Compound & Symmetry & Theory & Result \\
\hline
TaFe$_2$ & Fd$\bar{3}$m & PBEsol & net magnetic moment 0.8 μB per atom \\
Ti$_2$N$_2$O & P$\bar{3}$m1 & HSE06 & volume 10 Å³ per atom \\